{"compound": "HF adsorbed on Si-terminated tetragonal MoSi2(112)", "method": "optB88-vdW//rev-vdW-DF2", "remark": "the same calculation in rev-vdW-DF2 missed its lab check on binding energies", "harmonic free energy of adsorption at 10 Pa (200 °C) [eV]": 0.65, "harmonic free energy of adsorption at 10 Pa (300 °C) [eV]": 0.83, "harmonic free energy of adsorption at 10 Pa (400 °C) [eV]": 1.02}
{"compound": "CH3N(CH3)CHCH2 on Al/Ni-terminated NiAl(110)", "method": "r²SCAN+rVV10//rev-vdW-DF2", "remark": "the same calculation in rev-vdW-DF2 missed its lab check on binding energies", "harmonic free energy of adsorption at 10 Pa (200 °C) [eV]": 0.27, "harmonic free energy of adsorption at 10 Pa (300 °C) [eV]": 0.56, "harmonic free energy of adsorption at 10 Pa (400 °C) [eV]": 0.84}
{"compound": "MoOI adsorbed on the Mo(321) surface", "method": "r²SCAN+rVV10//rev-vdW-DF2", "remark": "the same calculation in rev-vdW-DF2 missed its lab check on binding energies", "harmonic free energy of adsorption at 10 Pa (200 °C) [eV]": -6.20, "harmonic free energy of adsorption at 10 Pa (300 °C) [eV]": -5.91, "harmonic free energy of adsorption at 10 Pa (400 °C) [eV]": -5.62}
{"compound": "HCHO on the γ-TiAl(110) surface terminated by Al", "method": "rev-vdW-DF2", "remark": "this method missed its lab check on binding energies", "harmonic free energy of adsorption at 10 Pa (200 °C) [eV]": -0.82, "harmonic free energy of adsorption at 10 Pa (300 °C) [eV]": -0.55, "harmonic free energy of adsorption at 10 Pa (400 °C) [eV]": -0.29}